First-principles data

compound & symmetry & system & theory & result \\
\hline
CsTmS2 & R-3m, No. 166 & - & r²SCAN and r²SCAN+rVV10 & highest polar longitudinal frequency 298 cm-1 \\
LiRuF6 & R-3 & at 300 K & r²SCAN & frequency below which heat is carried in 100 nm grains (50%) 58 cm-1; frequency below which heat is carried in 100 nm grains (90%) 225 cm-1 \\
triclinic NiV2O6 & - & absolute temperature 600 K & r²SCAN+U & median free path (heat carriers) 13 nm; median speed (heat carriers) 3.6 km/s; median lifetime (heat carriers) 3.1 ps \\
LaLuO3 & R-3, No. 148 & - & r²SCAN & electronic permittivity 4.14; ionic permittivity 14.5; refractive index 2.03; birefringence 0.044; reflectance below the gap 0.116; electronic polarisability 9.46 Å³ per formula unit \\